compound	space group	functional	net magnetic moment μ [μ_B/atom]
Rb2Cu(SO4)2·6H2O	P21/c	r²SCAN	0.03
Ca2MnPd3As4	P-4m2, tetragonal	r²SCAN	0.00
Ba4GdCo3O12	Cm	r2SCAN+U	0.35
Ni2RhPt	I4/mmm	r²SCAN	0.77
Li4AlTcO6	C2, monoclinic	r²SCAN	0.17
SrGa2NpBr8	P2/m, monoclinic	r2SCAN+rVV10	0.00
2H-BaCoO3	P6_3/mmc, hexagonal	r2SCAN+U	0.20
Fe6NiIr	Cmmm, orthorhombic	r²SCAN	2.37
NaTiVS3	Cmcm, orthorhombic	r²SCAN	0.00
BaSr2Re2O9	R-3m, rhombohedral	r²SCAN	0.00
ScCo2ZnGe2	P-3m1, trigonal	r²SCAN	0.00
Cs3LiNp3Se8	R-3m, rhombohedral	r2SCAN+rVV10	0.00
RbCaPu2Cl8	P2/m, monoclinic	r2SCAN+rVV10	0.92
Sr2MnPd3As4	P-4m2, tetragonal	r²SCAN	0.00
HgFeCl14	C2, monoclinic	r2SCAN+rVV10	0.00
TlAuNpTe3	P2_1/m, monoclinic	r2SCAN+rVV10	0.54